r²SCAN + SOC gives electron transport in As3GeInZn in Cm (remark: The undoped crystal's own electrons and holes change the coefficient by 10 μV/K or more up to 10¹⁸ per cm³ at 300 K, up to 10¹⁹ at 600 K and up to 10²⁰ at 900 K, and the second set's often at heavier doping and lower temperature too. Those values hang on the gap, and on giving electrons and holes the same relaxation time. r2SCAN usually makes a gap too narrow. HSE06 gives these bands a gap of 0.25 eV) a maximum S²σ/τ at 300 K for abs(S) ≥ 100 μV/K of 4.3 ×10¹⁰ W/(m K² s) and a maximum S²σ/τ at 600 K for abs(S) ≥ 100 μV/K of 19 ×10¹⁰ W/(m K² s).
HSE06 + SOC gives electron transport in ordered AgInTe1.5Se0.5 in C2 a peak relaxation-time-normalized power factor at 300 K of 1.1 ×10¹⁰ W/(m K² s), a peak relaxation-time-normalized power factor at 600 K of 3.0 ×10¹⁰ W/(m K² s) and a peak relaxation-time-normalized power factor at 900 K of 5.5 ×10¹⁰ W/(m K² s).